| Compound | Space group | Case | Functional | Remark | Result |
|---|---|---|---|---|---|
| BaCoGa6 | P4/mmm, #123 | at 15 GPa | HSE06 | - | DOS within ~0.2 eV of E_F 0.256 states/eV per atom |
| HfV2SSe5 | P3m1, #156 | - | r²SCAN+D3(BJ)+SOC | - | DOS within ~0.2 eV of E_F 0.437 states/eV per atom; maximum local spin moment 1.417 μB; maximum absolute site-resolved orbital moment m_orb 0.028 μB |
| NbNi4Co | F-43m, #216 | - | r2SCAN | - | DOS within ~0.2 eV of E_F 0.553 states/eV per atom; spin polarization around the Fermi energy -16.86 %; Hill-averaged shear modulus G_H 118.2 GPa; isotropic Young's modulus in the Voigt–Reuss–Hill (VRH) scheme 301.3 GPa; C11 352.9 GPa; C12 156.9 GPa |
| Ca2MgAg4Al3 | P-4m2, #115 | - | r2SCAN | - | DOS within ~0.2 eV of E_F 0.440 states/eV per atom |
| Ti2S3Se | Pm, #6 | - | revTPSS | - | DOS within ~0.2 eV of E_F 0.181 states/eV per atom |
| PbGa2 | I4/mmm | - | WC | - | DOS within ~0.2 eV of E_F 0.469 states/eV per atom |
| Au4Cu4Ge | I4/mmm, #139 | - | PBEsol | - | DOS within ~0.2 eV of E_F 0.311 states/eV per atom |
| TaNbSn4 | I422, #97 | - | HSE12s | - | DOS within ~0.2 eV of E_F 0.493 states/eV per atom |
| BaSrCaLaTe4 | P2/m, #10 | - | HSE06 | - | DOS within ~0.2 eV of E_F 0.295 states/eV per atom; Hill-averaged shear modulus G_H 22.85 GPa; isotropic Young's modulus in the Voigt–Reuss–Hill (VRH) scheme 57.54 GPa; Poisson's ratio ν_H in the Hill approximation 0.259; longitudinal acoustic velocity (polycrystalline average) 3.664 km/s; transverse sound velocity v_t of the polycrystalline aggregate 2.089 km/s |
| ScRuZn5 | P4/mmm, #123 | +1.2% biaxial strain in the (001) plane | LDA | - | DOS within ~0.2 eV of E_F 0.617 states/eV per atom |
| Mn2Mo3Pt2Ni3 | P4/mmm | - | PBEsol+SOC | - | DOS within ~0.2 eV of E_F 0.877 states/eV per atom; maximum local spin moment 3.241 μB; maximum absolute site-resolved orbital moment m_orb 0.021 μB |
| Rh4Ni3 | Cm, #8 | at 5 GPa | r2SCAN | - | DOS within ~0.2 eV of E_F 1.176 states/eV per atom; spin polarization around the Fermi energy -18.34 %; maximum local spin moment 0.869 μB |
| B20 PtAl | - | -0.8% uniaxial strain along [001] | PBEsol+SOC | - | DOS within ~0.2 eV of E_F 0.199 states/eV per atom; strain energy 0.658 meV atom⁻¹; stress along the uniaxial loading direction (positive for tension) -1.843 GPa |
| Sn3S4Te2 | P3m1, #156 | +2% biaxial strain in the (0001) plane | SCAN+rVV10 | - | DOS within ~0.2 eV of E_F 0.220 states/eV per atom; strain energy 6.316 meV atom⁻¹; average in-plane stress (tensile positive) 1.968 GPa |
| Rb2HgF6 | Fm-3m | -1.6% uniaxial strain along [001] | PBEsol | doubtful: the average over energy may be far from the value at the Fermi level itself, and can even change the other way | DOS within ~0.2 eV of E_F 0.975 states/eV per atom |
| ScPS2 | C2/c, #15 | - | HSE06 | - | DOS within ~0.2 eV of E_F 0.336 states/eV per atom |